{"formula": "CoPt7N16", "sg": "R-3", "xc": "r2SCANh", "theoretical VBM–CBM gap [eV]": 0.00}